| Crystal | Space group | System | Method | Remark | Result | measured |
|---|---|---|---|---|---|---|
| CsLa₄As₂Te₃ | R3̄m | - | r2SCAN | - | net magnetization 0.00 μB per atom | - |
| SrLaBiZnO6 | P21 | Li on Zn's site | derived from HSE06, and from the study of a defect (r2SCAN, against HSE06's band edges) | - | distance from the dopant's acceptor transition level to the nearer of the VBM and CBM 0.66 eV | - |
| tetragonal spinel CuCr₂O₄ | - | - | r2SCAN+U | - | E_form -1.92 eV atom⁻¹ | formation enthalpy -1293.3 kJ/mol, or -1.9149 eV/atom (tetragonal, 298 K) |
| AgMgCdAlS₄ | I4̄ | - | r2SCAN+rVV10 | - | shear elastic modulus 19 GPa; Young's modulus 53 GPa | - |
| Hf₃C₂Sb₂ (0001) surface | R3̄m | slab: large | RPBE | - | DFT (RPBE) adsorption energy for H* 1.13 eV; OH adsorption energy (RPBE) 1.66 eV; relative adsorption energy Ead(H) − Ead(OH) at the RPBE level -0.53 eV | - |
| Ni₂Pt₃Au₂ | I4/mmm | - | r2SCAN | the magnetic order is undecided | net magnetization 0.00 μB per atom | - |
| TlCuZn10S12 | Cm | - | r2SCANh | - | V/N 20.0 Å^3/atom | - |
| CrTa2Re2O15 | P-1 | - | HSE06 | - | computed min. direct gap 2.45 eV | - |
| LiPb₃SiSe₄Cl₃ | P6₃ | - | HSE06 | - | E_form -0.97 eV atom⁻¹ | - |
| KPd₅ | P6/mmm | - | r2SCAN | - | V/N 18.6 Å^3/atom | - |
| Ba2Sr2La12Ni16Sn29Sb3 | Cmm2 | - | PBEsol | - | V/N 23.2 Å^3/atom | - |
| CaPdAs | Pnma | - | r2SCAN+rVV10 | - | V/N 19.4 Å^3/atom | - |
| TiRuBe₂ | Fm3̄m | - | r2SCAN | - | net magnetization 0.00 μB per atom | - |
| Ti₃CrC₄ | P6₃/mmc | - | r2SCAN | - | shear elastic modulus 197 GPa; Young's modulus 474 GPa | - |
| InGaSb₂ | Pna2₁ | - | QSGW | - | computed E_gap 0.61 eV | Ga0.5In0.5Sb (alloy, F-43m): band gap 0.34 eV |
| TlPO₂F₂ | Cmcm | - | r2SCAN+rVV10 | - | shear elastic modulus 10 GPa; Young's modulus 27 GPa | - |
| GeSe | Pnma | - | LDA | - | E_form -0.23 eV atom⁻¹ | - |
| OsSi₂P₄ | P1 | - | r2SCAN | - | V/N 16.4 Å^3/atom | - |
| BaSi4O9 | P-6c2 | (11-22) surface | r2SCAN | - | surface formation energy 1.18 J/m2 | - |
| PbBiVO₅ | C2/m | - | the study of doping limits (r2SCAN, against HSE06's band edges) | - | p-type pinning level E_pin − E_VBM 1.65 eV | - |
| Sc₂Sn₃Bi (116) surface | I4₁/amd | - | r2SCAN | - | surface formation energy 0.69 J/m2 | - |
| Ag₁₅HgCd₈Ge₇BSe₃₂ (001) surface | P1 | - | r2SCAN | may be polar | surface formation energy 0.33 J/m2 | - |
| W₃Mo₃Te₈ | R3 | - | r2SCAN+rVV10 | - | net magnetization 0.00 μB per atom | - |
| LaSn | Pnma | - | r2SCAN | - | E_form -0.92 eV atom⁻¹ | - |
| K2LiTi4Si8O24 | P-1 | - | r2SCAN | - | largest atomic magnetic moment 0.59 Bohr magnetons; saturation magnetization 0.00 T; energy of the lowest non-ferromagnetic order relative to the ferromagnetic state -1 meV per magnetic atom | - |
| CdAl₂P₄H₄ | I4̄ | carriers: holes | HSE06 with spin-orbit coupling where it matters, averaged at 300 K, over all directions | - | ⟨mh*⟩ (HSE06) 0.94 mₑ | - |
| ZnTi₂O₄ (0001) surface | R3m | - | r2SCAN | - | surface formation energy 1.28 J/m2 | - |
| Ta₂W₆CoAl | P2/m | - | r2SCAN | - | mass per unit volume 16.41 g/cm^3; energy relative to the most stable decomposition products 174 meV atom⁻¹; atomization energy per atom 7.22 eV atom⁻¹; total DOS at the Fermi energy 0.60 per eV per atom | - |
| MgCuBi | F-43m | - | HSE06+D3 | - | net magnetization 0.00 μB per atom | - |
| BaCo2P4 | I4/mmm | (321) surface | r2SCAN | - | surface formation energy 0.80 J/m2 | - |
| AgCu₂VTe₄ (001) surface | P4̄2m | - | r2SCAN+rVV10 | - | surface formation energy 0.48 J/m2 | - |
| Na₃NbS₄ (100) surface | P4̄2₁c | - | r2SCAN+rVV10 | - | surface formation energy 0.37 J/m2 | - |